DFT results

AlInGa2As3Sb (space group Amm2), +4.5% biaxial strain in the (001) plane / r2SCAN+SOC / volume per atom 26.9 Å3/atom
MgPt2Al (space group P4/mmm) / HISS / computed energy band gap 0.00 eV
InAlS3 (space group Cc) / PET-MAD-S 1.6 (machine-learned potential) / volume per atom 24.4 Å3/atom
La3InC (space group Pm-3m) / HSE / density of states N(E) averaged over approximately E_F ± 0.4 eV 0.479 states/eV per atom / ω_max(Γ) of the simulation cell 395.0 cm⁻¹
BaGe2 (barium digermanide) (space group I41/amd), in the BaSi2 lattice / r2SCAN-L / computed energy band gap 0.00 eV [expt.: unstrained BaGe2 (orthorhombic, Pnma): band gap 1.0 eV]
MgSnO3 (magnesium metastannate) (space group P21/m), -2.4% [010] uniaxial strain, lateral dimensions fixed / GGA-PBEsol / strain energy 5.987 meV per atom / uniaxial stress (tension positive) -6.191 GPa
AlGa2P2Sb (space group Cm), +1% biaxial strain parallel to (100) / GGA-PBEsol / computed energy band gap 0.74 eV
Cr3MnGa2 (space group P4mm) / vdW-DF2 / softest optical mode frequency at q = 0 (negative if unstable) 119.0 cm⁻¹
ordered HfAuIn0.25Ga0.75 (space group P-43m) / GGA-PBEsol / longitudinal sound velocity v_l (polycrystalline) 4.095 km/s / v_t (polycrystal) 2.127 km/s / elastic Debye temperature θ_D 259.8 K
BaAg2Sn2 (space group I4/mmm), -1.5% biaxial strain parallel to (100) / HSE / softest optical mode frequency at q = 0 (negative if unstable) 18.42 cm⁻¹
Na3TaO4 (space group C2/m) / SevenNet-l3i5 (machine-learned potential) / volume per atom 12.2 Å3/atom
HIrS2 (space group P3m1) / GGA-PBEsol / formation enthalpy -0.35 eV atom⁻¹